formula, symmetry, system, functional, remark, γ_surf [J/m2]
trigonal Mg-Y-Rh compound MgY2Rh3 (10-10) surface, "P-3m1, No. 164", slab thickness = 12.1 Å, HISS, doubtful: it includes the strain energy of another functional's geometry, 1.6
Nb3In, P4/mmm, "(110) surface, 12.0 Å film", PBEsol, -, 2.0
AcZnPO, P4/nmm, "(100) surface, 18.3 Å film", HISS, doubtful: it includes the strain energy of another functional's geometry, 0.9
tetragonal magnesium scandium germanide MgSc2Ge2 (101) surface, "P4/mbm, No. 127", slab thickness = 12.0 Å, LDA, doubtful: it includes the strain energy of another functional's geometry, 1.7
ScNbSi, P4/nmm, "(100) surface, 9.6 Å film", LDA, doubtful: it includes the strain energy of another functional's geometry, 2.2
monoclinic Co-Cu-Sn compound CoCu3Sn6 (001) surface, "P21/c, No. 14", slab thickness = 13.7 Å, LDA, doubtful: it includes the strain energy of another functional's geometry, 1.1
Au3In2Bi, Cmcm, "(010) surface, 11.5 Å film", SevenNet-l3i5 (machine-learned potential), -, 0.4
tetragonal magnesium cadmium zinc selenide Mg2CdZn2Se5 (100) surface, "I-4m2, No. 119", slab thickness = 8.2 Å, r²SCAN+D4, -, 0.5
rhombohedral titanium gallium nitride Ti2GaN (11-20) surface, "R3m, No. 160", slab thickness = 8.9 Å, PET-OMat-S (machine-learned potential), -, 2.0
monoclinic titanium vanadium nitride Ti2VN3 (010) surface, "P21/m, No. 11", slab thickness = 7.4 Å, optB88-vdW, doubtful: it includes the strain energy of another functional's geometry, 2.9
trigonal lithium yttrium copper phosphide LiYCu2P2 (10-10) surface, "P-3m1, No. 164", slab thickness = 10.2 Å, PET-OMAD-S (machine-learned potential), -, 1.6
monoclinic Ta-Mo compound TaMo10 (100) surface, "C2/m, No. 12", slab thickness = 5.6 Å, EAM (force field), -, 2.6
BaInSb, Pnma, "(100) surface, 8.2 Å film", PBEsol, -, 0.7
orthorhombic niobium palladium silicide NbPdSi (010) surface, "Pnma, No. 62", slab thickness = 7.5 Å, rMS-RPBEl, doubtful: it includes the strain energy of another functional's geometry, 2.4
monoclinic Sc3Te2Se2 (110) surface, "C2/m, No. 12", slab thickness = 11.1 Å, r2SCAN, -, 0.6
orthorhombic Fe-Ni compound Fe3Ni2 (100) surface, "Pmna, No. 53", slab thickness = 4.0 Å, MEAM (force field), -, 2.0